First-principles data

NaLaPt2O6 [Pmn21] was studied in r2SCAN meta-GGA, where its V/N equals 12 A^3/atom.